Simulation summary

cubic BaSnO3 (Pm-3m) by strained cells' levels (r2SCAN, without spin-orbit coupling) → CBM deformation potential E_def 10.7 eV
NbTe3Br (C2/c), temperature: 600, bands: hse06, carriers: electrons, doping: 19 by strained cells' levels (r2SCAN, without spin-orbit coupling) → CBM deformation potential E_def 0.5 eV
barium hafnium telluride (BaHfTe3) (Pnma), temperature: 600, bands: hse06, carriers: electrons, doping: 19 by strained cells' levels (r2SCAN, without spin-orbit coupling) → CBM deformation potential E_def 1.7 eV
calcium scandium selenide (CaSc2Se4) (P2/m) by strained cells' levels (r2SCAN, without spin-orbit coupling) → CBM deformation potential E_def 2.5 eV
Ba3C4N2 (P21/c), temperature: 900, bands: hse06, carriers: electrons, doping: 19 by strained cells' levels (r2SCAN, without spin-orbit coupling) → CBM deformation potential E_def 2.0 eV
zinc aluminum tin arsenide (ZnAl2SnAs4) (I-4), temperature: 300, bands: hse06, carriers: electrons, doping: 19 by strained cells' levels (r2SCAN, without spin-orbit coupling) → CBM deformation potential E_def 3.7 eV
silver copper gold oxide (Ag3Cu8AuO6) (C2/m), temperature: 600, bands: hse06, carriers: electrons, doping: 19 by strained cells' levels (r2SCAN, without spin-orbit coupling) → CBM deformation potential E_def 4.2 eV
Cu3Au3Ta2Te8 (R3m), temperature: 600, bands: hse06, carriers: electrons, doping: 19 by strained cells' levels (r2SCAN, without spin-orbit coupling) → CBM deformation potential E_def 0.7 eV
mercury sulfide (HgS) (C2/c), temperature: 600, bands: hse06, carriers: electrons, doping: 19 by strained cells' levels (r2SCAN, without spin-orbit coupling) → CBM deformation potential E_def 1.1 eV
marcasite-type RuAs2 (Pnnm), temperature: 300, bands: hse06, carriers: electrons, doping: 19 by strained cells' levels (r2SCAN, without spin-orbit coupling) → CBM deformation potential E_def 1.5 eV
lead tin selenide (PbSn3Se4) (P21/m), temperature: 900, bands: hse06, carriers: electrons, doping: 19 by strained cells' levels (r2SCAN, without spin-orbit coupling) → CBM deformation potential E_def 4.3 eV
mercury zinc sulfide (Hg3ZnS4) (I-42m), temperature: 600, bands: hse06, carriers: electrons, doping: 19 by strained cells' levels (r2SCAN, without spin-orbit coupling) → CBM deformation potential E_def 4.8 eV
CdZnGe2O6 (R3), temperature: 300, bands: hse06, carriers: electrons, doping: 19 by strained cells' levels (r2SCAN, without spin-orbit coupling) → CBM deformation potential E_def 11.1 eV
BiScGe2Te6 (R3), temperature: 600, bands: hse06, carriers: electrons, doping: 19 by strained cells' levels (r2SCAN, without spin-orbit coupling) → CBM deformation potential E_def 0.4 eV
ScSiSe3 (R-3), temperature: 600, bands: hse06, carriers: electrons, doping: 19 by strained cells' levels (r2SCAN, without spin-orbit coupling) → CBM deformation potential E_def 1.1 eV
strontium lanthanum carbide (SrLa2C6) (P21) by strained cells' levels (r2SCAN, without spin-orbit coupling) → CBM deformation potential E_def 2.2 eV
magnesium bismuth antimonide (Mg5Bi2Sb8) (I4122), temperature: 900, bands: hse06, carriers: electrons, doping: 19 by strained cells' levels (r2SCAN, without spin-orbit coupling) → CBM deformation potential E_def 2.4 eV
sulvanite-type Cu3VTe4, temperature: 600, bands: hse06, carriers: electrons, doping: 19 by strained cells' levels (r2SCAN, without spin-orbit coupling) → CBM deformation potential E_def 1.3 eV
RbBaYWO6 (F-43m), temperature: 900, bands: hse06, carriers: electrons, doping: 19 by strained cells' levels (r2SCAN, without spin-orbit coupling) → CBM deformation potential E_def 0.5 eV
As2S3 (P63), temperature: 600, bands: hse06, carriers: electrons, doping: 21 by strained cells' levels (r2SCAN, without spin-orbit coupling) → CBM deformation potential E_def 1.6 eV
GePoO4 (I41/a), temperature: 900, bands: hse06, carriers: electrons, doping: 19 by strained cells' levels (r2SCAN, without spin-orbit coupling) → CBM deformation potential E_def 7.8 eV
CdZnSb2 (P212121), temperature: 600, bands: hse06, carriers: electrons, doping: 19 by strained cells' levels (r2SCAN, without spin-orbit coupling) → CBM deformation potential E_def 2.0 eV
indium aluminum phosphide (InAlP2) (I-42d), temperature: 300, bands: hse06, carriers: electrons, doping: 19 by strained cells' levels (r2SCAN, without spin-orbit coupling) → CBM deformation potential E_def 2.3 eV
Tl3AsS3 (R3m), temperature: 600, bands: hse06, carriers: electrons, doping: 19 by strained cells' levels (r2SCAN, without spin-orbit coupling) → CBM deformation potential E_def 2.0 eV
beryllium phosphide (Be3P2) (P213), temperature: 300, bands: hse06, carriers: electrons, doping: 19 by strained cells' levels (r2SCAN, without spin-orbit coupling) → CBM deformation potential E_def 1.9 eV
corundum (Al2O3), temperature: 300, bands: hse06, carriers: electrons, doping: 19 by strained cells' levels (r2SCAN, without spin-orbit coupling) → CBM deformation potential E_def 11.5 eV
NbSeBr3 (P2/c) by strained cells' levels (r2SCAN, without spin-orbit coupling) → CBM deformation potential E_def 0.9 eV
BaLa2ZnTe5 (I4/mcm), temperature: 900, bands: hse06, carriers: electrons, doping: 19 by strained cells' levels (r2SCAN, without spin-orbit coupling) → CBM deformation potential E_def 2.1 eV
CsGaSb3As (Pnma), temperature: 600, bands: hse06, carriers: electrons, doping: 19 by strained cells' levels (r2SCAN, without spin-orbit coupling) → CBM deformation potential E_def 2.7 eV
Sr2GeI2 (P21/m), temperature: 600, bands: hse06, carriers: electrons, doping: 19 by strained cells' levels (r2SCAN, without spin-orbit coupling) → CBM deformation potential E_def 3.1 eV
Na4InGa3Bi2Sb14 (Pm), temperature: 600, bands: hse06, carriers: electrons, doping: 19 by strained cells' levels (r2SCAN, without spin-orbit coupling) → CBM deformation potential E_def 3.1 eV
pyrite PtP2, temperature: 600, bands: hse06, carriers: electrons, doping: 21 by strained cells' levels (r2SCAN, without spin-orbit coupling) → CBM deformation potential E_def 4.4 eV